Calculated properties

compound & space group & method & average QTAIM charge of Th [e] & average QTAIM charge of I [e] & average QTAIM charge of Cl [e] \\
\hline
ThI3Cl & C2/m, monoclinic & r2SCAN+rVV10 & 2.33 & -0.55 & -0.69 \\